Calculations on WS2 (space group P63/mmc) with PBE+D3(BJ) yield a unit cell dimension a of 3.154 Å, a lattice parameter c of 12.14 Å, a calculated density of 7.873 g/cc, an average nearest-neighbor distance of 2.407 Å and a mean interlayer distance of 6.071 Å. Experiment gives it a = 3.154 Å (2H) and a density of 7.732 g/cm³ (2H, calculated from X-ray cell).
With DFT-r2SCAN, we obtain for C<sub>Ge</sub> in Si<sub>3</sub>Ge (space group No. 44) (site fraction 1/8) an energy of substitution of 1.77 eV.